Formula, Symmetry, Case, Theory, Remark, Computed E_gap [eV]
Fe2P2O7, C2/m, -, HSE, "doubtful: the run may have ended in a false, metastable or unconverged electronic or spin state", 1.01
BeS2Zn, "Pmn21, no. 31", -, HSE, -, 3.91
Al4In2P3Sb3, "P3m1, no. 156", constrained to the In2Ga4P3Sb3 lattice, rMGGAC, -, 1.45
Fe2O9PbSr3, "P-3m1, no. 164", -, HSE, -, 0.00
Pd2Ta3, "I4/mmm, no. 139", +2% isotropic strain within the (001) plane, GGA-PBEsol, -, 0.00
CdSnSb2, I-42d, -2.4% biaxial strain in the (100) plane, HSE, -, 0.22
CaP, "C2/m, no. 12", -, r²SCAN, doubtful, 0.00
GeLi3Rh6Si2, "Immm, no. 71", -, r²SCAN, -, 0.00